First-principles data

Within LDA, a neutral S vacancy (next to 3 Ta) in TaWS4 (space group P-6m2) (24-atom cell, from the pure elements) (remark: doubtful: it includes the strain energy of another functional's geometry) is found to have a formation energy of 3.03 eV. A neutral N monovacancy (next to 3 Ge and 1 Si) in Ge5SiN8 (space group F-43m) (28-atom cell, from the pure elements) was studied in PET-OMAD-S (machine-learned potential), where its formation energy equals 3.02 eV. Within PBE, a neutral O monovacancy (site 1 of 2) in AlGaO3 (space group R32) (40-atom cell, from the pure elements) is found to have a formation energy of 6.00 eV. Neutral Si on the Ni site in NiPdSi2 (space group Pmn21) (32-atom cell, from the pure elements) was studied in MACE-MPA-0 (machine-learned potential), where its formation energy equals 2.16 eV. A neutral Th-on-Fe antisite in ThFe2CSi (space group Cmcm) (30-atom cell, from the pure elements) was studied in r2SCAN (remark: doubtful: it includes the strain energy of another functional's geometry), where its formation energy equals 3.55 eV. A neutral In vacancy in InGa2AlO6 (space group R3) (40-atom cell, from the pure elements) was studied in r²SCAN+rVV10 (remark: doubtful: it includes the strain energy of another functional's geometry), where its formation energy equals 8.72 eV. Within LDA, neutral Ge on the Si site (next to 4 C) in Si2CGe (space group R3m) (32-atom cell, from the pure elements) (remark: doubtful: it includes the strain energy of another functional's geometry) is found to have a formation energy of 0.75 eV. A neutral Cd-on-Hg antisite in CdHgSe2 (space group R3m) (28-atom cell, from the pure elements) was studied in r²SCAN+rVV10 (remark: doubtful: it includes the strain energy of another functional's geometry), where its formation energy equals -0.97 eV. Neutral Sc on the Al site in AlSc (space group R-3m) (under +4.5% of biaxial strain in the (111) plane, 32-atom cell, Sc-rich) was studied in PBEsol, where its formation energy equals -0.23 eV. Within MACE-MPA-0 (machine-learned potential), neutral Zr on the Ti site (site 1 of 3) in Ti5ZrN6 (space group C2/m) (24-atom cell, from the pure elements) is found to have a formation energy of 0.28 eV. A neutral Li interstitial in SiO2 (space group P1) (24-atom cell, Si-rich) was studied in r2SCAN (remark: doubtful: it includes the strain energy of another functional's geometry), where its formation energy equals 1.29 eV. A neutral C-on-Sn antisite in Sn2Si4C3Ge3 (space group Pmm2) (24-atom cell, from the pure elements) was studied in PET-OMat-S (machine-learned potential), where its formation energy equals 3.55 eV.